Q: What does HSE06 + transition-state theory with r²SCAN prefactors give for interstitial O in amorphous In-Ga-Zn oxide (In:Ga:Zn = 3:2:1) (mean over sites) (remark: a learned potential made the glass; not checked against measurements; it may sooner change its charge at most sites; a lower hop is often missed)?
A: The log₁₀ of the minimum-barrier O–O bond-hopping rate to another pair of O (per s), charge 0, at 100 °C is -6.2, the log₁₀ of the minimum-barrier O–O bond-hopping rate to another pair of O (per s), charge 0, at 250 °C is -0.6 and the log₁₀ of the minimum-barrier O–O bond-hopping rate to another pair of O (per s), charge 0, at 400 °C is 2.4.

Task: estimate the HSE06 (relaxed in HSE06) + transition-state theory with r²SCAN prefactors result for interstitial H in amorphous In-Sn-Zn oxide (In:Sn:Zn = 4:1:1) (mean over sites) (remark: a learned potential made the glass; not checked against measurements; leaves out hops that are too fast for the theory, which lowers the mean).
Answer: log10 proton-transfer rate constant (s⁻¹) at 400 °C, O–H···O → O···H–O, lowest-barrier hop, q = +1 9.2